formula, space group, functional, remark, formation energy [eV atom⁻¹], observed
CsO4Br, No. 141, r2SCAN+D3(BJ), -, -0.5, -
Pb4SnSe5, No. 71, DFT (PBEsol), -, -0.5, -
Ba6GaBi2, No. 189, PET-MAD-S 1.6 (machine-learned potential), -, -0.8, -
NiTa2O6, P42/mnm, vdW-DF2, -, -2.8, -
La2W2O9, No. 2, hybrid DFT (HSE06), -, -2.8, "formation enthalpy -3707 kJ/mol, or -2.955 eV/atom"
Sc2CuAgO4, C2/m, DFT (r2SCAN), -, -2.6, -
La5PtZn4, No. 123, hybrid DFT (HSE06), doubtful: it includes the strain energy of another functional's geometry, -0.5, -
half-Heusler ZrIrAs, No. 216, SevenNet-l3i5 (machine-learned potential), -, -0.9, -
Mg3Ni2PdGa3, No. 174, DFT-LDA, doubtful: it includes the strain energy of another functional's geometry, -0.4, -
Sc2TaV5Ru8, No. 139, PET-OMat-S (machine-learned potential), -, -0.3, -
Ga2BiSbO8, No. 65, DFT (r2SCAN), -, -1.6, -
HfPtGa6, R-3m, r2SCAN+SOC, -, -0.3, -
Ru3ZnSi2, No. 123, MS-PBEl, doubtful: it includes the strain energy of another functional's geometry, -0.5, -
Sn4O3Se3Te2, Pm, MACE-MPA-0 (machine-learned potential), doubtful: it includes the strain energy of another functional's geometry, -0.6, -
MoCo2Pt, No. 119, MACE-MPA-0 (machine-learned potential), -, -0.1, -
Mn2CoS3O3, No. 8, r2SCAN+rVV10, -, -1.1, -
Sc5CuZn4, No. 123, DFT (r2SCAN), -, -0.4, -
Sn8Ge4PbSi3, No. 6, DFT-LDA, doubtful: it includes the strain energy of another functional's geometry, 0.1, -
In2Te, No. 12, DFT (r2SCAN), doubtful: it includes the strain energy of another functional's geometry, -0.2, In2Te (phase not stated): formation enthalpy -19 kcal/mol (298 K)
Zr2Pd2Cu2GaAl, P-4m2, TM, doubtful: it includes the strain energy of another functional's geometry, -0.6, -
SrSnSeS, No. 8, DFT (PBEsol), -, -1.3, -
Na2AgAuPb2Se4, No. 2, SevenNet-l3i5 (machine-learned potential), -, -0.6, -
CaZnP, No. 12, DFT (PBEsol), -, -0.8, -
Mg2GePbP4, No. 82, DFT (PBEsol), -, -0.2, -
Co5Te6, R-3, PET-OMat-S (machine-learned potential), -, -0.1, -
GaAl2PSb2, No. 44, DFT (PBEsol), -, -0.2, -
Si3C, No. 187, DFT (PBEsol), -, 0.4, -
Ga4AlP3As2, R3m, TM, doubtful: it includes the strain energy of another functional's geometry, -0.4, -
Co4Ge6SnSi, No. 8, DFT (r2SCAN), -, 0.0, -
CaIr2SiGe, No. 107, DFT (r2SCAN), -, -0.9, -
Y2SiS, No. 141, r2SCAN+D3(BJ), -, -1.7, -
RbNa5As2, No. 71, DFT (PBEsol), -, -0.3, -